Computed values

Q: What does LAK on r²SCAN geometries give for ZnO (P63mc) with P on 6.25% of the Zn sites (2.6×10²¹ cm⁻³) (periodic array of neutral dopants, at the undoped r2SCAN lattice, site symmetry m, no spin-orbit coupling) (remark: the same calculation in HSE06 missed its lab check; the Fermi level is uncertain)?
A: The EF − EV is 3.277 eV and the energy upshift ΔE of the fundamental absorption edge is 2.041 eV.

Task: estimate the G0W0@ωB97X-D3(BJ)//ωB97X-D3(BJ) result for gaseous PHCl2 (name: dichlorophosphine).
Answer: IE of occupied level 1, numbered from the top with degenerate levels merged 10.3 eV, IE of occupied level 2, numbered from the top with degenerate levels merged 11.9 eV, IE of occupied level 3, numbered from the top with degenerate levels merged 12.4 eV, IE of occupied level 4, numbered from the top with degenerate levels merged 13.8 eV, IE of occupied level 5, numbered from the top with degenerate levels merged 15.0 eV and IE of occupied level 6, numbered from the top with degenerate levels merged 15.3 eV

Q: What does r²SCAN+rVV10 on rescaled r²SCAN geometries give for the bound C–vacancy pair, with the vacancy on the N site, in NTi (space group Fm3̄m) (C with 6 Ti neighbors, incl. vacancy formation, μ_C from diamond, μ_N from pure N) (remark: not checked against measurements)?
A: The solution energy E_sol excluding zero-point energy is 1.70 eV.

Task: estimate the DD-PBE0 on HSE06 geometries result for a nickel dopant on a silicon site in sinoite (N₂OSi₂) (charge -1, spin 3/2, about C1 symmetry, nucleus: Ni with 1 O at 1.78 Å and 3 N at 1.87 to 1.88 Å, part of the defect and with the most spin) (remark: transition-metal guests' couplings missed their lab check; much of the isotropic part may be the PAW potential's error; the orbital term is left out, and may be large).
Answer: isotropic ⁶¹Ni hyperfine interaction 65.8 MHz

Task: estimate the HSE06 on r²SCAN geometries result for AlAs:Mg (F-43m, [Mg] = 1.4×10²¹ cm⁻³, 6.25% of the Al sublattice) (neutral dopants on a regular lattice, r2SCAN cell of the dopant-free crystal, SOC off) (remark: this method missed its lab check).
Answer: optical (conductivity) effective mass of holes 0.588 m_0 and unscreened Drude plasma energy 1.79 eV

Q: What does DFT (r2SCAN) give for a silicon dopant on a tantalum site in B₂Ta (space group P6/mmm) (remark: not checked against measurements; the ideal crystal is unstable in this method)?
A: The defect formation energy of dissolved Si, chemical potentials fixed by bulk Si and bulk Ta is 4.63 eV.

Q: What does r²SCAN+rVV10//rev-vdW-DF2 give for the reaction Ir(MeCp)(cod)* → Ir(cod)* + (MeCp)* on Ir(111) precovered with 7.4 O per nm² (1.61 nm² cell, cod: 1,5-cyclooctadiene) (remark: the same calculation in rev-vdW-DF2 missed its lab check on clean surfaces' barriers; includes a transfer of charge that depends on the cell, and is probably overstated; DFT didn't follow the whole path)?
A: The activation barrier relative to the adsorbed reactant is 1.48 eV.

Q: What does optB86b-vdW on r²SCAN geometries give for lithium diffusion via vacancies in Zr (space group P6₃/mmc) (on the Zr sublattice, in a pair with one Zr vacancy) (remark: the same calculation in r2SCAN missed its lab check on differences between solutes)?
A: The Q with thermal equilibrium vacancies is 2.65 eV and the diffusion activation energy at constant vacancy concentration is 0.48 eV.

Task: estimate the PBEsol ΔSCF on r²SCAN geometries result for a substitutional cobalt impurity in diamond (C) (charge +1, atom: C with 3 C at 1.51 Å and 1 Co at 1.74 Å, 1.7 Å from the defect) (remark: such values missed their lab check; one k-point can split like atoms by about 0.3 eV; less sure, as charge may have moved towards the hole).
Answer: C 1s core-electron binding energy shift (ΔCEBE) relative to the pristine lattice 0.15 eV

Q: What does DFT (r2SCAN) give for Mo₅Si₃ (space group I4/mcm) (W₅Si₃-type, (110)[11̄1] shear, other stress components relaxed)?
A: The Mo-Si bond length (most elongated bond of this type) under a shear strain of 0% is 2.528 angstrom, the Mo-Si bond length (most elongated bond of this type) under a shear strain of 1.4% is 2.541 angstrom, the Mo-Si bond length (most elongated bond of this type) under a shear strain of 3.5% is 2.563 angstrom, the Mo-Si bond length (most elongated bond of this type) under a shear strain of 7% is 2.605 angstrom, the Mo-Si bond length (most elongated bond of this type) under a shear strain of 10.5% is 2.653 angstrom and the Mo-Si bond length (most elongated bond of this type) under a shear strain of 14% is 2.710 angstrom.

Task: estimate the TASK result for the nitrogen-vacancy–hydrogen complex near the interface of SiO₂-capped polar GaN (interface 2 (SiO₂ on N-polar GaN(0001̄)), 5.9 Å into the GaN) (remark: one site in one model; the passivant doesn't stay bonded at the defect; the same calculation in HSE06 missed its lab check).
Answer: defect transition level (+2/0) above EV of GaN 1.83 eV

Q: What does HSE06 on r²SCAN geometries give for an O atom (bonded to 3 In; 3.38 Å from the defect) at an O vacancy with one H 3.0 Å away (charge -1; as H on metal; the missing O was bonded to 2 In and 1 Zn; the metals nearest to the vacant site are In at 1.4 Å, In at 2.4 Å, Zn at 2.6 Å, Ga at 3.1 Å and In at 3.7 Å) in amorphous InGaZnO₄ with a low mass density of 4.75 g cm⁻³ (remark: such values missed their lab check; a learned potential made the glass; metals trap two of the electrons, and in HSE06 such forms are almost never as stable as charge +1)?
A: The ¹⁷O NMR quadrupolar coupling parameter C_Q is 6.03 MHz.

Q: What does r²SCAN (VASP) give for interstitial Cr at the coherent twin boundary on (111) in Ge (space group Fd-3m) (charge +1)?
A: The Cr magnetic moment at the lowest-energy site in the fault is 3.98 μB and the μ(Cr) far from the fault is 3.86 μB.

Q: What does DFT-PBEsol give for a random distribution of Pd on the Cu sublattice of Cu (space group Fm3̄m) (defect-to-lattice-site ratio 25.0:100)?
A: The density ρ is 10.1 g/cm^3 and the volume change relative to the perfect crystal with the same number of lattice sites (uncertainty at least 0.5 percentage points) is 8.3 %.

Task: estimate the rev-vdW-DF2 result for HCl adsorbed at 11.0 Cl nm⁻² precoverage on the Al-terminated γ-TiAl(110) surface (lateral cell area: 1.37 nm²) (remark: the surface itself rearranges; the layer rearranges into a lower form than its reference; may include a further rebuilding of the surface; the layer is metastable).
Answer: Bader charge on the adsorbate (net) -0.01 e, adsorption-induced work function shift Δφ 0.24 eV and harmonic ν_max of the adsorbate 2750 cm⁻¹

Task: estimate the ωB97M-V/SMD//B3LYP-D4 result for the first intermediate in the aqueous cleavage of the Ge-N bond of GeF3-NH2 (a cluster model of the oxidised surface of a nitride of Ge) by water (3 further explicit waters, in pure water, associative path; at this point: adduct).
Answer: Wiberg bond index of the Ge–N bond to the leaving group 0.85, IAO atomic charge at the Ge centre 1.84 e, leaving-nitrogen IAO charge -0.95 e and Ge-O WBO (newly formed bond) 0.45

Task: estimate the PBE0-D4//rev-vdW-DF2 result for solid W(C10H18F4P2)(CO)5 (C10H18F4P2 has SMILES CC(C)(C)P1C(F)(F)P(C(C)(C)C)C1(F)F) (P21/c molecular crystal with 8 formula units in the primitive unit cell) (remark: the same calculation in rev-vdW-DF2 missed its lab check on differences between like compounds).
Answer: energy of sublimation in the static-lattice approximation 107.7 kJ mol⁻¹, enthalpy of sublimation at 298 K, estimated as the static sublimation energy minus 2RT 102.7 kJ mol⁻¹ and change in D4 dispersion energy on sublimation (static, gas minus crystal) 118.9 kJ mol⁻¹

Q: What does rev-vdW-DF2 give for CH₂(ads) on I-precovered Mo(110) with an I areal density of 6.2 × 10^14 cm⁻² (lateral cell area: 1.12 nm²)?
A: The Bader charge on the adsorbate (net) is -0.76 e, the adsorption-induced work function shift Δφ is -0.05 eV and the harmonic ν_max of the adsorbate is 3000 cm⁻¹.

Task: estimate the ωB97M-V/SMD//B3LYP-D4 result for the wet-etch step in which aqueous OH⁻ breaks the Si-H bond of the silicon model cluster SiH(SiH₃)(OH)-H (3 additional explicit water molecules, 1 M etchant, associative mechanism) (remark: this method missed its lab check; the change with temperature is unreliable).
Answer: Gibbs energy of activation at 80 °C taken as the largest increase from the reactants or any preceding minimum 53.2 kJ mol⁻¹ and common logarithm of the transition-state theory (TST) rate per bond per second in 1 molar etchant at 80 °C 5.0

Q: What does r²SCAN+rVV10 give for interstitial O in rhombohedral Bi2Se3 (space group R-3m)?
A: The dNN(O–Se) at q = 0 is 2.13 angstrom and the dNN(O–Bi) at q = -2 is 2.22 angstrom.

Q: What does harmonic transition-state theory on RPBE//rev-vdW-DF2 give for the reaction AlFI2* → AlI2* + F* on Al-terminated Ni2Al3(10-11)?
A: The log10 of the forward rate coefficient in s⁻¹ at 200 °C is 8.2, the log10 of the forward rate coefficient in s⁻¹ at 300 °C is 8.9, the log10 of the forward rate coefficient in s⁻¹ at 400 °C is 9.5, the log10 of the reverse rate constant in s⁻¹ at 300 °C, per site at unit coverages is 9.6 and the log10 of the reaction probability per gas-surface collision at 300 °C is 0.0.

Q: What does r²SCAN+rVV10//rev-vdW-DF2 give for the reaction Si3H8* → SiH3SiH2SiH2* + H* on Si-terminated Mo3Si(110) precovered with 3.7 PF3 per nm² (1.35 nm² cell) (remark: not checked against measurements; the layer rearranges into a higher form than its reference, and a lower one may exist)?
A: The ΔE of reaction with adsorbates at infinite separation is -0.23 eV.

Task: estimate the DFT (r2SCAN) result for B on C's site next to Cl on C's site in 4H-SiC (space group P63mc) (4H polytype, charge +2, on the C site with 4 Si at 1.88 to 1.90 Å and the C site with 4 Si at 1.89 Å).
Answer: atoms-in-molecules (AIM) charge of one carbon atom 3.9 Å from the defect's center -2.73 e, C Bader charge averaged over 4 atoms located 4.1 Å from the center of the defect -2.73 e, atoms-in-molecules (AIM) charge of one silicon atom 4.5 Å from the defect's center 2.74 e and C Bader charge averaged over 2 atoms located 4.5 Å from the center of the defect -2.73 e

Q: What does LAK with a full core hole on r²SCAN geometries give for an O atom (neighbours Ga at 1.83 Å (which has 4 O), Ga at 1.89 Å (5 O), Ga at 1.93 Å (3 O); 3.0 Å from the defect) at an O vacancy (charge 0; the missing O was bonded to 3 Ga; nearest metals Ga at 1.5 Å, Ga at 1.6 Å, Ga at 2.3 Å, Ga at 3.4 Å and Ga at 3.4 Å) in amorphous Ga-Zn-O with Ga:Zn = 5:1 (broadened by 1 eV, energy scale aligned to the experimental peak of ZnO) (remark: not checked against measurements; a learned potential made the glass)?
A: The σ_peak (O K-edge absorption, 1st of 3 peaks) is 1.18 Mb, the O K-edge XANES peak height (absolute cross section, 2nd of 3 peaks) is 0.70 Mb and the O K-edge XANES intensity at the top of peak 3 of 3 (as a cross section) is 0.44 Mb.